Simulation summary

When a bilayer of MoSSe (S-Mo-Se from the bottom) on MoSSe (Se-Mo-S from the bottom) midway between AbA BcB and AbA CaC stacking (registry given bottom first, anions in caps, symmetric dual-gate FET doping, electronic T = 300 K, frozen ions) is calculated with DFT-LDA (remark: not checked against measurements), the electronic free energy relative to AbA BcB stacking at a hole density of 3×10¹³ cm⁻² is 23.52 meV per unit cell, the electronic free energy relative to AbA BcB stacking at a hole density of 1×10¹³ cm⁻² is 22.15 meV per unit cell, the electronic free energy relative to AbA BcB stacking at a hole density of 0.3×10¹³ cm⁻² is 21.56 meV per unit cell, the electronic free energy relative to AbA BcB stacking with no carriers is 21.29 meV per unit cell, the electronic free energy minus that of the AbA BcB-stacked structure, both doped with 0.3×10¹³ electrons per square centimeter is 21.32 meV per unit cell and the electronic free energy minus that of the AbA BcB-stacked structure, both doped with 1×10¹³ electrons per square centimeter is 21.37 meV per unit cell.

We ran rev-vdW-DF2 on monolayer MoSe2 on monolayer WSe2 at 0° twist with AbA CaC stacking (stacking read from the bottom up, capitals denote anions, lattice-matched by strain, electrostatically doped in a symmetric double-gate geometry, carrier temperature 300 K, ions clamped) (remark: not checked against measurements) and found that its electronic free energy relative to AbA BcB stacking at a hole density of 3×10¹³ cm⁻² is 0.86 meV per unit cell, its electronic free energy relative to AbA BcB stacking at a hole density of 1×10¹³ cm⁻² is 1.07 meV per unit cell, its electronic free energy relative to AbA BcB stacking at a hole density of 0.3×10¹³ cm⁻² is 1.14 meV per unit cell, its electronic free energy relative to AbA BcB stacking with no carriers is 1.17 meV per unit cell, its electronic free energy minus that of the AbA BcB-stacked structure, both doped with 0.3×10¹³ electrons per square centimeter is 1.07 meV per unit cell and its electronic free energy minus that of the AbA BcB-stacked structure, both doped with 1×10¹³ electrons per square centimeter is 0.86 meV per unit cell.